| compound | space group | case | theory | remark | result |
|---|---|---|---|---|---|
| hcp elemental magnesium | - | - | GGA-PBEsol | doubtful | mean magnitude of the group velocity on the Fermi surface 9.617 10⁵ m/s |
| tetragonal Ag2CuIn | #119 | - | PBE+D3 | doubtful | mean magnitude of the group velocity on the Fermi surface 12.66 10⁵ m/s |
| CsCl-type AlIr | - | at a pressure of 2.5 GPa | DFT-LDA | - | mean magnitude of the group velocity on the Fermi surface 4.561 10⁵ m/s |
| hexagonal IrRu | #187 | at the lattice parameters of LiIr | GGA-PBEsol | doubtful | mean magnitude of the group velocity on the Fermi surface 5.869 10⁵ m/s |
| L12 ScGa3 | Pm-3m | on the lattice of ScAl3 | r²SCAN | doubtful | mean magnitude of the group velocity on the Fermi surface 6.403 10⁵ m/s |
| cubic Fe2InV | #225 | - | DFT-LDA | - | mean magnitude of the group velocity on the Fermi surface 1.622 10⁵ m/s |
| TiRuAgCu | I-4m2 | - | RPBE | - | mean magnitude of the group velocity on the Fermi surface 2.925 10⁵ m/s |
| tetragonal zirconium monosulfide (ZrS) | #129 | shear strain of +2.25% between the [100] and [001] directions | DFT-LDA | doubtful | mean magnitude of the group velocity on the Fermi surface 5.036 10⁵ m/s |
| rhombohedral In2NSb | #160 | - | GGA-PBE | doubtful | mean magnitude of the group velocity on the Fermi surface 4.734 10⁵ m/s |
| α-zirconium | - | uniaxial [11-20] strain of +2.4% | r²SCAN | doubtful | mean magnitude of the group velocity on the Fermi surface 3.384 10⁵ m/s |
| trigonal AgAl | #156 | at the lattice parameters of AlCu | GGA-PBE | doubtful | mean magnitude of the group velocity on the Fermi surface 7.519 10⁵ m/s |
| Ru2PtNi | P-6m2 | - | SCAN | - | mean magnitude of the group velocity on the Fermi surface 3.388 10⁵ m/s |
| CsCl-type OsTi | - | - | revPBE | doubtful | mean magnitude of the group velocity on the Fermi surface 6.838 10⁵ m/s |
| cubic AlPt | #221 | at the lattice parameters of ScPt | WC | doubtful | mean magnitude of the group velocity on the Fermi surface 9.677 10⁵ m/s |
| cubic In3La | #221 | - | r²SCAN | doubtful | mean magnitude of the group velocity on the Fermi surface 7.315 10⁵ m/s |
| cubic CuPd | #221 | at the lattice parameters of BePd | optB86b-vdW | - | mean magnitude of the group velocity on the Fermi surface 4.037 10⁵ m/s; unscreened plasma energy averaged over polarisation directions 6.828 eV; direction-averaged resistivity scaling figure of merit (ρ_0λ) 7.455 10⁻¹⁶ Ω m² |
| tetragonal Si2TaTi | #123 | at the lattice parameters of TiTaAl2 | GGA-PBEsol | doubtful | mean magnitude of the group velocity on the Fermi surface 4.122 10⁵ m/s |
| hexagonal LiPt | #187 | - | rSCAN | - | mean magnitude of the group velocity on the Fermi surface 9.313 10⁵ m/s |
| tetragonal CNTiW | #123 | - | PW91 | doubtful | mean magnitude of the group velocity on the Fermi surface 6.859 10⁵ m/s |
| hexagonal AgGa | #187 | - | PBE+D3 | - | mean magnitude of the group velocity on the Fermi surface 11.68 10⁵ m/s |
| NbC | P63/mmc | - | BLYP | doubtful | mean magnitude of the group velocity on the Fermi surface 4.016 10⁵ m/s |
| NiAs-type nickel monotelluride | - | - | GGA-PBEsol | doubtful | mean magnitude of the group velocity on the Fermi surface 5.313 10⁵ m/s |
| B2 MgPd | - | - | r²SCAN | doubtful | mean magnitude of the group velocity on the Fermi surface 6.470 10⁵ m/s |
| cubic Ga2GeLi | #225 | - | WC | doubtful | mean magnitude of the group velocity on the Fermi surface 6.860 10⁵ m/s |